Calculated properties

Formula; Space group; Functional; Result; experimental value
CuGe2P3; #9; r2SCAN+rVV10; "mass per unit volume 4.41 g/cm³; energy relative to competing phases -36 meV/atom; cohesive energy per atom 3.95 eV/atom"; CuGe2P3 (phase not stated): density = 4.318 g/cm³
GaICl4; #12; rev-vdW-DF2; mass per unit volume 2.91 g/cm³; -
Lu4ReRu; #123; r²SCAN; "mass per unit volume 11.93 g/cm³; energy relative to competing phases 141 meV/atom; cohesive energy per atom 5.38 eV/atom; electronic density of states at the Fermi level N(EF) 0.82 per eV per atom"; -
LiTiAl6; #225; r²SCAN; "mass per unit volume 2.88 g/cm³; energy relative to competing phases 34 meV/atom; cohesive energy per atom 3.72 eV/atom; electronic density of states at the Fermi level N(EF) 0.28 per eV per atom"; -